Simulation summary

When the (20-1) surface of Pb15Zr16TeO48 in Cm is calculated with r2SCAN (remark: perhaps lowered by a distortion), the surface energy γ is 0.84 J/m².

We ran HSE06 on antiperovskite Ca3PN in Pnma (carriers: holes) and found that its smallest eigenvalue of the HSE06 hole effective mass tensor is 0.70 m₀, its largest eigenvalue of the HSE06 hole effective mass tensor is 0.91 m₀, its assured HSE06 hole DOS effective mass is 0.86 m₀, its hole Fermi surface complexity factor (HSE06) is 1.1, its assured Nv*K* for holes (HSE06) is 1.1 and its minimum vertical separation between the two highest valence bands near the VBM (HSE06) is 0.02 eV.

We ran HSE06+D3 on AgCuZnSiTe4 in I-4 and found that its calculated direct band gap is 1.13 eV, its calculated Eg^SOC is 0.91 eV, its calculated density is 5.97 g/cm³ and its E_hull (compound itself excluded from the hull) is 23 meV/atom.

We ran r2SCAN on Fe4GeAs3Te4 in P1 and found that its shear modulus is 91 GPa and its modulus of elasticity is 213 GPa.

When RbIn3Mo12Se5S7 in Pm is calculated with HSE06, the calculated direct band gap is 0.08 eV.

When Th3UC4 in Cmmm is calculated with r2SCAN, the bulk modulus K is 135 GPa.

We ran r²SCAN+rVV10 on the (10-10) surface of Li2HfCl6 in P-31m and found that its ionization potential (semilocal DFT) is 7.31 eV and its E_vac − E_CBM (semilocal DFT) is 3.15 eV.

We ran r2SCAN on Al7O9 in P2_1/m and found that its calculated density is 3.30 g/cm³, its E_hull (compound itself excluded from the hull) is 77 meV/atom, its E_coh is 6.19 eV atom⁻¹ and its density of states at the Fermi level is 0.03 per eV per atom.

We ran r²SCAN+rVV10 on Cs2Nb3F9 in C2/m and found that its net magnetic moment μ is 0.00 μB/atom.

When Cu5Zr12N18 in P-62m is calculated with PBEsol, the net magnetic moment μ is 0.00 μB/atom.

We ran HSE06 on Ba5Bi3 in P6_3/mcm and found that its calculated direct band gap is 0.20 eV.

When CsAgTeSe2 in C2/m is calculated with r²SCAN+rVV10, the volume is 31.5 Å³ per atom.